Computed values

Formula & Space group & Case & Functional & Result \\
\hline
ilmenite-type cobalt titanium trioxide (0001) & - & thickness t = 18.4 Å & DFT-PBEsol & electronic density of states near the Fermi level (within about 0.2 eV) 0.689 states/eV per atom; spin polarization near E$_{F}$ -100 %; maximum atom-resolved spin moment 2.392 Bohr magnetons \\
HfWN$_{2}$ (11$\bar{2}$0) & P$\bar{6}$m2, #187 & thickness t = 5.8 Å & DFT-PBEsol & electronic density of states near the Fermi level (within about 0.2 eV) 0.618 states/eV per atom \\
LiRh2As & Fm-3m & - & BLYP & electronic density of states near the Fermi level (within about 0.2 eV) 0.658 states/eV per atom; mean Fermi velocity ⟨v$_{F}$⟩ 2.080 10⁵ m/s \\
molybdenum diphosphide (010) & Cmc2$_{1}$, #36 & thickness t = 16.7 Å & DFT-PBEsol & electronic density of states near the Fermi level (within about 0.2 eV) 0.244 states/eV per atom \\
Ni$_{2}$Cu$_{3}$ & - & thin (001)-oriented layer, approximately 13 Å thick, {110} in cubic notation, with iridium replacing the outermost nickel & DFT-PBE & electronic density of states near the Fermi level (within about 0.2 eV) 1.006 states/eV per atom \\
θ-CuGa$_{2}$ (001) & P4/mmm, #123 & thickness t = 5.8 Å & DFT-PBE & electronic density of states near the Fermi level (within about 0.2 eV) 0.494 states/eV per atom \\
ScTaRuFe (110) & P4mm, #99 & thickness t = 8.7 Å & DFT-PBEsol & electronic density of states near the Fermi level (within about 0.2 eV) 0.861 states/eV per atom; spin polarization near E$_{F}$ -19.73 %; maximum atom-resolved spin moment 0.718 Bohr magnetons \\
PdSn & - & thin (010)-oriented layer, approx. thickness 8 Å, Pt instead of the outermost Pd & DFT-PBE & electronic density of states near the Fermi level (within about 0.2 eV) 0.506 states/eV per atom \\
AuCu (11$\bar{2}$0) & P$\bar{6}$m2, #187 & thickness t = 8.6 Å & DFT-r2SCAN & electronic density of states near the Fermi level (within about 0.2 eV) 0.322 states/eV per atom \\
hcp yttrium (10$\bar{1}$0) & P6$_{3}$/mmc, #194 & thickness t = 15.6 Å & DFT-r2SCAN & electronic density of states near the Fermi level (within about 0.2 eV) 1.724 states/eV per atom \\
ordered W$_{0.5}$Mo$_{0.5}$Si$_{2}$ & P4/mmm, #123 & - & DFT (LDA) & electronic density of states near the Fermi level (within about 0.2 eV) 0.085 states/eV per atom \\
TiMoC & I-4m2 & (100) surface, 6.3 Å film & DFT (LDA) & electronic density of states near the Fermi level (within about 0.2 eV) 0.786 states/eV per atom \\
CeRh$_{2}$P$_{2}$ (100) & P4/nmm, #129 & thickness t = 4.1 Å & WC & electronic density of states near the Fermi level (within about 0.2 eV) 1.189 states/eV per atom \\
Heusler LiAg$_{2}$Sn (110) & - & thickness t = 9.3 Å & DFT-PBE & electronic density of states near the Fermi level (within about 0.2 eV) 0.283 states/eV per atom \\
B2 ruthenium monoaluminide (110) & - & thickness t = 6.4 Å & DFT-PBE & electronic density of states near the Fermi level (within about 0.2 eV) 0.982 states/eV per atom \\
MoCoSi & F$\bar{4}$3m, #216 & - & optB86b-vdW & electronic density of states near the Fermi level (within about 0.2 eV) 1.347 states/eV per atom; mean Fermi velocity ⟨v$_{F}$⟩ 1.853 10⁵ m/s; spin polarization near E$_{F}$ 35.02 %; maximum atom-resolved spin moment 0.357 Bohr magnetons \\
zirconium(IV) telluride & P$\bar{3}$m1, #164 & free-standing 2D crystal, 2 monolayers & DFT-PBEsol & electronic density of states near the Fermi level (within about 0.2 eV) 0.330 states/eV per atom \\
rock-salt LaTe & Fm-3m & - & DFT-PBE & electronic density of states near the Fermi level (within about 0.2 eV) 0.708 states/eV per atom; mean Fermi velocity ⟨v$_{F}$⟩ 6.236 10⁵ m/s \\
YNbPd & - & (110) film, about 9 Å thick, with Ag for the outermost Pd & DFT-PBEsol & electronic density of states near the Fermi level (within about 0.2 eV) 1.268 states/eV per atom \\
WPb$_{2}$ (0001) & P6$_{2}$22, #180 & thickness t = 5.0 Å & DFT-PBE & electronic density of states near the Fermi level (within about 0.2 eV) 1.005 states/eV per atom \\
AuCd-type MoPt (100) & - & thickness t = 6.8 Å & DFT-PBEsol & electronic density of states near the Fermi level (within about 0.2 eV) 1.200 states/eV per atom \\
B2 cobalt monoaluminide (110) & Pm$\bar{3}$m, #221 & thickness t = 8.0 Å & DFT-r2SCAN & electronic density of states near the Fermi level (within about 0.2 eV) 0.607 states/eV per atom \\
PtSeTe (11$\bar{2}$0) & P3m1, #156 & thickness t = 5.9 Å & DFT-PBEsol & electronic density of states near the Fermi level (within about 0.2 eV) 0.335 states/eV per atom \\
body-centered cubic columbium & - & - & DFT-PBE & electronic density of states near the Fermi level (within about 0.2 eV) 1.473 states/eV per atom; mean Fermi velocity ⟨v$_{F}$⟩ 5.745 10⁵ m/s \\
L12 TiZn$_{3}$ (111) & Pm$\bar{3}$m, #221 & thickness t = 6.7 Å & DFT-PBEsol & electronic density of states near the Fermi level (within about 0.2 eV) 0.895 states/eV per atom \\
Nb2AsP & Imm2 & (100) surface, 5.1 Å film & revPBE & electronic density of states near the Fermi level (within about 0.2 eV) 0.811 states/eV per atom \\
Fe$_{2}$CoPd & Cmcm, #63 & - & optB88-vdW & electronic density of states near the Fermi level (within about 0.2 eV) 0.720 states/eV per atom; spin polarization near E$_{F}$ -59.36 %; maximum atom-resolved spin moment 2.691 Bohr magnetons \\
body-centered cubic molybdenum (001) & - & thickness t = 7.8 Å & DFT-PBEsol & electronic density of states near the Fermi level (within about 0.2 eV) 1.379 states/eV per atom \\
delafossite PtCoO$_{2}$ (11$\bar{2}$0) & - & thickness t = 8.4 Å & PBE+U & electronic density of states near the Fermi level (within about 0.2 eV) 0.347 states/eV per atom \\
C40 niobium disilicide (0001) & P6$_{4}$22, #181 & thickness t = 4.4 Å & revPBE & electronic density of states near the Fermi level (within about 0.2 eV) 0.558 states/eV per atom \\
distrontium copper trioxide & Immm, #71 & - & DFT-r2SCAN & electronic density of states near the Fermi level (within about 0.2 eV) 0.120 states/eV per atom \\
NiPd (11$\bar{2}$0) & R$\bar{3}$m, #166 & thickness t = 7.9 Å & DFT (LDA) & electronic density of states near the Fermi level (within about 0.2 eV) 1.695 states/eV per atom; spin polarization near E$_{F}$ -69.78 %; maximum atom-resolved spin moment 0.905 Bohr magnetons \\